Simulation summary

crystal & space group & method & modulus of rigidity (G) [GPa] & modulus of elasticity [GPa] \\
\hline
orthorhombic Mo$_{2}$MnFeB$_{3}$ & Cmcm, no. 63 & r2SCAN meta-GGA & 181 & 438 \\